When CaBeSbH (P3m1) is calculated with PET-OMAD-S (machine-learned potential), the ΔE_f is -0.60 eV/atom. We ran r2SCAN on Au2O3 (digold trioxide) (Fdd2) (remark: doubtful: two programs disagree under PBEsol) and found that its ΔE_f is -0.17 eV/atom. In experiments on Au2O3 (Fdd2), the formation enthalpy is -3 kcal/mol. When Ba3CaZn4Ge4 (C2/m) is calculated with PBEsol, the ΔE_f is -0.51 eV/atom. When ZnSc2SeTe3 (P1) is calculated with HSE06, the ΔE_f is -1.07 eV/atom. When CdMg2S2O (Cm) is calculated with LDA, the ΔE_f is -1.44 eV/atom. We ran rev-vdW-DF2 on Pt2CdCu (P4mm) and found that its ΔE_f is -0.09 eV/atom. When Pb2GeSi5 (P3m1) is calculated with PET-OMat-S (machine-learned potential), the ΔE_f is 0.33 eV/atom. When MgZn3SeSTe2 (Pm) is calculated with PBEsol, the ΔE_f is -0.64 eV/atom.